Simulation summary

* H_i in low-density a-InGaZnO<sub>4</sub> (ρ = 5.24 g/cm³), averaged over samples: HSE06 (relaxed in HSE06) (remark: a learned potential made the glass; not checked against measurements; the RPA puts such levels lower in energy; some of its traps are shallow in r2SCAN, and may ionise in a larger cell) CTL (+1/-1) depth from the CBM, most stable site at each charge -0.24 eV